PdTiZr in P4/nmm (biaxially strained by +1.6% in the (001) plane) was studied in r2SCAN meta-GGA, where its (001) out-of-plane strain equals -2.298 %.

Hg₂AgBSe₄ in I4̄ (biaxially strained by +1.6% in the (001) plane) was studied in r2SCAN meta-GGA, where its (001) out-of-plane strain equals -2.228 %.

Within r2SCAN meta-GGA, CuAcOTe in P4/nmm (biaxially strained by -1% in the (001) plane) is found to have a (001) out-of-plane strain of 1.283 %.

ZnNi₆W in P4/mmm (biaxially strained by -1% in the (001) plane) was studied in r2SCAN meta-GGA, where its (001) out-of-plane strain equals 1.131 %.

Within r2SCAN meta-GGA, Sr3PbSe4 in P4/mmm (-0.5% biaxial strain in the (001) plane) is found to have a (001) out-of-plane strain of 0.143 %.

RbK2H2F in I4/mmm (-0.75% biaxial strain in the (001) plane) was studied in r2SCAN meta-GGA, where its (001) out-of-plane strain equals 0.278 %.

AlHg₃La in I4mm (biaxially strained by -0.5% in the (001) plane) was studied in r2SCAN meta-GGA, where its (001) out-of-plane strain equals 0.526 %.

Within r2SCAN meta-GGA, InAg₂ in Cmcm (biaxially strained by -1.5% in the (001) plane) (remark: doubtful: the k-mesh, or the interpolation on it, may be too coarse) is found to have a (001) out-of-plane strain of 1.620 %.

Within r2SCAN meta-GGA, Cu₂AgAsTe₄ in I4̄2m (biaxially strained by -1.6% in the (001) plane) is found to have a (001) out-of-plane strain of 2.185 %.

Within r2SCAN meta-GGA, In₂CuAsSe₂ in I4̄m2 (biaxially strained by -3% in the (001) plane) is found to have a (001) out-of-plane strain of 3.723 %.

Within r2SCAN meta-GGA, V₂LuLaO₈ in I4̄m2 (biaxially strained by +1% in the (001) plane) is found to have a (001) out-of-plane strain of -0.530 %.

AgCu₃Cl₄ in I4̄2m (biaxially strained by -0.8% in the (001) plane) was studied in HSE06 hybrid DFT, where its (001) out-of-plane strain equals 1.262 %.

SnAg₂MgS₄ in P4̄2m (biaxially strained by -1% in the (001) plane) was studied in HSE06 hybrid DFT, where its (001) out-of-plane strain equals 1.323 %.

Within r2SCAN meta-GGA, HfFe₄Si₃ in P4/mmm (biaxially strained by -3% in the (001) plane) is found to have a (001) out-of-plane strain of 2.660 %.

BiSbOS₂ in P4/nmm (biaxially strained by +3% in the (001) plane) was studied in r2SCAN+D3(BJ), where its (001) out-of-plane strain equals -2.066 %.

Within DFT (PBEsol), Si₃C in P4̄m2 (biaxially strained by -0.8% in the (001) plane) is found to have a (001) out-of-plane strain of 0.688 %.

Within r2SCAN meta-GGA, SiSe2 in I-42d (+3.6% biaxial strain in the (001) plane) is found to have a (001) out-of-plane strain of -3.650 %.

ordered Ge₀.₅Si₀.₅C in P4̄m2 (biaxially strained by -1.2% in the (001) plane) was studied in r2SCAN meta-GGA, where its (001) out-of-plane strain equals 0.791 %.

Ga₂CoSe₄ in I4̄2m (biaxially strained by -0.75% in the (001) plane) was studied in HSE06 hybrid DFT, where its (001) out-of-plane strain equals 0.658 %.

ordered Mg₀.₅Cd₀.₂₅Zn₀.₂₅O in P4̄m2 (biaxially strained by +3% in the (001) plane) was studied in r2SCAN meta-GGA, where its (001) out-of-plane strain equals -4.967 %.

ordered Mg₀.₂Cd₀.₈Te in I4̄m2 (biaxially strained by -1% in the (001) plane) was studied in HSE06 hybrid DFT, where its (001) out-of-plane strain equals 1.291 %.

SnSi₂ in I4̄m2 (biaxially strained by -2% in the (001) plane) was studied in r2SCAN meta-GGA, where its (001) out-of-plane strain equals 1.580 %.

Ga₃P₂Sb in I4̄m2 (biaxially strained by +2.4% in the (001) plane) was studied in r2SCAN meta-GGA, where its (001) out-of-plane strain equals -2.111 %.

Within HSE06 hybrid DFT, ordered In₀.₅Al₀.₅P in I4̄2d (biaxially strained by +1.5% in the (001) plane) is found to have a (001) out-of-plane strain of -1.564 %.

CdAs₂ in I4₁22 (biaxially strained by -1% in the (001) plane) was studied in DFT (PBEsol), where its (001) out-of-plane strain equals 0.835 %.

Within r2SCAN meta-GGA, Sc6CoNi3Zn2 in I4mm (-0.8% biaxial strain in the (001) plane) is found to have a (001) out-of-plane strain of 0.690 %.

Within r2SCAN meta-GGA, ordered GaAs₀.₅Sb₀.₅ in P4̄m2 (biaxially strained by +1.5% in the (001) plane) is found to have a (001) out-of-plane strain of -1.314 %.

HfZr2TiO8 in I-42m (+2% biaxial strain in the (001) plane) was studied in HSE06 hybrid DFT, where its (001) out-of-plane strain equals -1.138 %.

WCo3Al2 in P4/mmm (-0.75% biaxial strain in the (001) plane) was studied in r2SCAN meta-GGA, where its (001) out-of-plane strain equals 0.637 %.

Within r2SCAN meta-GGA, chalcopyrite AlAgS₂ (biaxially strained by +2.4% in the (001) plane) is found to have a (001) out-of-plane strain of -3.596 %.